Simulation summary

Q: What does sX-LDA give for PbAuCsTe2 (space group #67)?
A: The calculated minimum direct band gap is 0.990 eV.

Task: estimate the HSE result for In4Al2AsPSb4 (space group C2) (at 2 GPa).
Answer: calculated minimum direct band gap 0.832 eV

Q: What does M05-2X give for BiCuSrS3 (space group #63)?
A: The calculated minimum direct band gap is 4.773 eV.

Q: What does LC-ωPBE+SOC give for RbMg4Sb3 (space group P4/mmm) (at 4 GPa)?
A: The calculated minimum direct band gap is 4.906 eV.